Within HSE06-D3(BJ)//r²SCAN+rVV10, the reaction O-H* + (O)2MoCl3* → (O)3MoCl2* + HCl (later ligand exchange; following O-H* + MoCl5 → O-MoCl4* + HCl and then O-H* + O-MoCl4* → (O)2MoCl3* + HCl; the grafted Mo is bonded to two O of the surface) on OH-terminated amorphous SiO2 (4.1 OH/nm²) (1.45 nm² cell) (remark: r2SCAN+rVV10 missed its lab check on barriers; one patch of a glass that a learned potential made) is found to have an energy barrier of 1.01 eV, a reverse activation energy from the adsorbed products of 0.06 eV and a max(Ej − Ei) over all states i and later states j of the reaction path, including the desorbed state of 1.05 eV. A Ga atom (neighbours O at 1.80, 1.80, 1.86 and 1.97 Å; nearest metal Zn at 2.96 Å; 2.42 Å from the defect) at interstitial H (charge +1; as a hydroxyl; nearest metals Ga at 2.4 Å, In at 2.6 Å, Zn at 2.8 Å, Ga at 3.2 Å and Zn at 3.3 Å) in low-density amorphous InGaZnO4 (4.75 g/cm³) was studied in r²SCAN ΔSCF (remark: not checked against measurements; a learned potential made the glass; without the cell's charged background, about 0.2 eV higher per unit of positive charge), where its EB(Ga 2p) − ⟨EB(Ga 2p, defect-free film)⟩ equals 0.34 eV. Interstitial Co in monoclinic HfO2 (space group P21/c) (net spin 2 μB at charge +1 and 1 μB at charge 0, in a metastable form at charge +1) was studied in HSE06 hybrid DFT (remark: the host also self-traps holes; such energies were too low in their lab check), where its vertical emission energy for recombination of a valence band hole with the defect in charge state 0 equals 3.21 eV.